Calculated properties

TiCl3 (C2/c, monoclinic), neutral missing Cl atom (VCl) (site 3 of 3), 32-atom cell, Ti-rich by rVV10 → ΔEf 0.86 eV
SnGe (P-4m2, tetragonal), Sb substituting for Ge (SbGe) (next to 2 Ge and 2 Sn), 1 in 16 by BEEF-vdW → average DOS within approximately ±0.4 eV of the Fermi level 0.171 states/eV per atom
Ta5Te2, Sb substituting for Ta (SbTa) (next to 13 Ta and 1 Te) in a sheet, 1 in 20 by LDA (remark: doubtful: it includes the strain energy of another functional's geometry) → substitution energy 0.40 eV
WMo2VTe8 (P-6m2, hexagonal), Sb substituting for W (Sb_{W}), 1 in 4 by MACE-MPA-0 (machine-learned potential) (remark: doubtful: it includes the strain energy of another functional's geometry) → substitution energy 2.00 eV
MnPtSe3S (Pm) by rev-vdW-DF2 → Voigt–Reuss–Hill shear modulus 27.35 GPa, Hill Young's modulus EH 69.02 GPa, highest zone-center phonon frequency of the computed cell 301.6 cm^-1, maximum local spin moment 2.817 μB, E_mix (ref. MnPtSe4 and MnPtS4, both P2/m) 3.700 meV/atom, Poisson's ratio (Hill) 0.262
Y4Se3STe2 (C2, monoclinic) by r²SCAN → Voigt–Reuss–Hill shear modulus 23.92 GPa, Hill Young's modulus EH 60.89 GPa, E_mix (ref. Y2Se2Te and Y2S2Te, both Immm) 4.114 meV/atom, Poisson's ratio (Hill) 0.273, longitudinal sound velocity vl (polycrystalline) 4.078 km s⁻¹, transverse elastic wave velocity in the polycrystal 2.280 km s⁻¹
MgZn3STe3 (Amm2) by PBEsol+D3 → cell volume per atom 26.7 Å³/atom
TaRuCu (I4mm) by HSE06 → average DOS within approximately ±0.4 eV of the Fermi level 0.439 states/eV per atom
Co5Se8 (F-43m), (001) surface, 9.7 Å film by r2SCAN+rVV10 → workfunction 5.19 eV
Ge4Si (C2/m, monoclinic), neutral antisite Si on the Ge sublattice (SiGe) (site 3 of 4), 30-atom cell by HSE06@PBE → calculated widest DOS gap near the Fermi level EF 0.960 eV, calculated electronic gap between occupied and empty levels 0.960 eV; vs experimental value: undoped Ge0.8Si0.2 (alloy, Fd-3m): band gap = 0.86 eV (single crystal)
(10-10) Pb5CdS6 surface (P-3m1, trigonal), 3.6 Å film by LDA (remark: doubtful: it includes the strain energy of another functional's geometry) → surface energy σ 0.58 J/m2
(110) Ba2CdAsBi surface (Cmc2_1, orthorhombic), 9.1 Å film by HISS → ionization potential 2.90 eV
Cd3Zn2S5 (C2, monoclinic) by HSE06 → shortest interatomic contact 2.352 Å
(001) FeCoNi3 surface (Cmcm, orthorhombic), 5.2 Å film by HISS (remark: doubtful: the run may have ended in a false, metastable or unconverged electronic or spin state) → workfunction 4.23 eV
(100) SrGaN surface (P4/nmm, tetragonal), 5.7 Å film by mBEEF → ionization potential 3.77 eV
(11-20) CaAu2Al surface (R-3m, rhombohedral), 8.9 Å film by r²SCAN (remark: doubtful) → average DOS within approximately ±0.2 eV of the Fermi level 0.606 states/eV per atom